Simulation summary

With MACE-MPA-0 (machine-learned potential), we obtain for CrTa (Cmmm) a G$_{VRH}$ of 92.10 GPa, a Young's modulus E in the Hill approximation of 244.9 GPa, a polycrystalline Poisson's ratio ν (Hill average) of 0.330, a polycrystalline P-wave velocity of 5.303 km/s, a polycrystalline transverse sound velocity of 2.673 km/s and a Θ$_D$ (elastic) of 361.8 K.